Computed values

AgIn₂AsTe₂ (I4̄m2) | QSGW | theoretical band gap 0.71 eV
Mg₃SeS₂ (Cc) | r²SCAN | volume 23.7 Å³ per atom
ordered BeTe₀.₇₅Se₀.₂₅ (I4̄2m), temperature: 300 | Boltzmann equation in r2SCAN | mean lattice thermal conductivity at 300 K by the Boltzmann equation in r2SCAN 39.66 W/(m K) | lattice thermal conductivity in its worst direction at 300 K by the Boltzmann equation in r2SCAN 39.13 W/(m K) | ratio of the best direction's lattice thermal conductivity to the worst's at 300 K by the Boltzmann equation in r2SCAN 1.02 | mean width of the phonons, as a share of their frequency, in r2SCAN at 300 K 0.3 %
Mg₂CdS₃ (Fdd2) | HSE06, with r2SCAN's spin-orbit correction | theoretical band gap in the photodiode 3.60 eV
PdAu₂Pb₂ (R3̄m) | r²SCAN | formation energy -0.13 eV per atom
ScAu4In (I-4) | r²SCAN | formation energy -0.41 eV per atom
WNi6Al (P4/mmm) | r²SCAN | density 10.29 g/cm³ | energy above competing phases 67 meV/atom | cohesive energy 5.12 eV/atom | states at Fermi level 0.81 per eV per atom
ordered CdTe₀.₈₇₅Se₀.₁₂₅ (F4̄3m) | r2SCAN+rVV10 | net magnetic moment 0.00 μB per atom